DFT results

GGA-PBEsol predicts that a tetragonal ordered Ga0.8Al0.2As(1 0 0) slab (#82) (18.0 Å thick) has a VBM depth below vacuum of 4.97 eV.

GGA-PBEsol predicts that the (010) surface of Si2N2O (Cmc21) (11.0 Å film) has a VBM depth below vacuum of 6.62 eV.

GGA-PBE gives a (100) film of Sc3In2N5 (about 9 Å thick ({211} on the underlying cubic axes), with Ga for the outermost Sc) a VBM depth below vacuum of 4.57 eV.

HSE predicts that a zinc-blende HgSe(1 1 0) slab (#216) (13.1 Å thick) has a VBM depth below vacuum of 5.71 eV. Measurements on HgSe (F-43m) find an ionisation energy of 5.8 eV (photoelectric threshold).

HSE06@PBE gives the (0 0 1) surface plane of niningerite (MgS) (12.9 Å thick) a VBM depth below vacuum of 6.16 eV.

r²SCAN gives the (001) surface of Al4GeO8 (C2/m) (22.9 Å film) a VBM depth below vacuum of 6.92 eV.

GGA-PBE predicts that a cubic ordered Sn0.5Ge0.5(1 1 0) slab (#216) (H-terminated 8.8 Å slab) has a VBM depth below vacuum of 4.55 eV.

GGA-PBE gives a monoclinic Cd3ZnSe2Te2(0 1 0) slab (#8) (11.1 Å thick) a VBM depth below vacuum of 5.42 eV.

GGA-PBE predicts that the (010) surface of SnGeTe2 (Cm) (8.6 Å film) has a VBM depth below vacuum of 4.55 eV.

PBE+D3(BJ) predicts that a 2D form of monoclinic W3MoS6Se2 (#8) (2L) (remark: doubtful) has a VBM depth below vacuum of 5.48 eV.

PBE+D3 predicts that a 2D form of BiSbSeTe2 has a VBM depth below vacuum of 5.08 eV.

HSE predicts that a trigonal Cd3SSeTe(11-20) slab (#156) (6.5 Å thick) has a VBM depth below vacuum of 6.07 eV.